Calculated properties

DFT (r2SCAN) run on fluorite-type Al2Pt (remark: metallic, and in good metals electrons carry most of the heat) finished: electronic thermal conductivity by Wiedemann Franz at 300 K = 110 W/(m K), bulk over shear modulus = 3.22, longitudinal sound speed = 5.01 km/s, transverse sound speed = 2.35 km/s, mean sound speed = 2.64 km/s, Debye temperature = 305 K, minimum lattice thermal conductivity = 0.81 W/(m K)
DFT (r2SCAN) run on CuIrLaCa (Amm2, #38) (remark: metallic, and in good metals electrons carry most of the heat) finished: electronic thermal conductivity by Wiedemann Franz at 300 K = 28 W/(m K), bulk over shear modulus = 2.26, longitudinal sound speed = 3.65 km/s, transverse sound speed = 1.92 km/s, mean sound speed = 2.15 km/s, Debye temperature = 224 K, minimum lattice thermal conductivity = 0.51 W/(m K)
DFT (r2SCAN) run on Ga2Au2YSr (P-3m1, #164) (remark: metallic, and in good metals electrons carry most of the heat) finished: electronic thermal conductivity by Wiedemann Franz at 300 K = 25 W/(m K), bulk over shear modulus = 1.89, longitudinal sound speed = 3.69 km/s, transverse sound speed = 2.06 km/s, mean sound speed = 2.29 km/s, Debye temperature = 240 K, minimum lattice thermal conductivity = 0.54 W/(m K)
DFT (r2SCAN) run on Ta3Mo2 (I4/mmm) (remark: metallic, and in good metals electrons carry most of the heat) finished: electronic thermal conductivity by Wiedemann Franz at 300 K = 73 W/(m K), bulk over shear modulus = 3.65, longitudinal sound speed = 4.66 km/s, transverse sound speed = 2.09 km/s, mean sound speed = 2.35 km/s, Debye temperature = 273 K, minimum lattice thermal conductivity = 0.75 W/(m K)
DFT (r2SCAN) run on NiNbAs (Pnma, #62) (remark: metallic, and in good metals electrons carry most of the heat) finished: electronic thermal conductivity by Wiedemann Franz at 300 K = 23 W/(m K), bulk over shear modulus = 2.55, longitudinal sound speed = 5.88 km/s, transverse sound speed = 2.98 km/s, mean sound speed = 3.34 km/s, Debye temperature = 412 K, minimum lattice thermal conductivity = 1.1 W/(m K)
DFT (r2SCAN) run on ZnNi4Zr (F-43m, #216) (remark: metallic, and in good metals electrons carry most of the heat) finished: electronic thermal conductivity by Wiedemann Franz at 300 K = 22 W/(m K), bulk over shear modulus = 2.42, longitudinal sound speed = 5.82 km/s, transverse sound speed = 3.01 km/s, mean sound speed = 3.36 km/s, Debye temperature = 431 K, minimum lattice thermal conductivity = 1.2 W/(m K)
DFT (r2SCAN) run on Pt2AgGa (P4/mmm) (remark: metallic, and in good metals electrons carry most of the heat) finished: electronic thermal conductivity by Wiedemann Franz at 300 K = 190 W/(m K), bulk over shear modulus = 3.09, longitudinal sound speed = 4.07 km/s, transverse sound speed = 1.93 km/s, mean sound speed = 2.18 km/s, Debye temperature = 260 K, minimum lattice thermal conductivity = 0.71 W/(m K)
DFT (r2SCAN) run on Mo7Ti (P4/mmm, #123) (remark: metallic, and in good metals electrons carry most of the heat) finished: electronic thermal conductivity by Wiedemann Franz at 300 K = 110 W/(m K), bulk over shear modulus = 2.31, longitudinal sound speed = 6.44 km/s, transverse sound speed = 3.37 km/s, mean sound speed = 3.77 km/s, Debye temperature = 449 K, minimum lattice thermal conductivity = 1.2 W/(m K)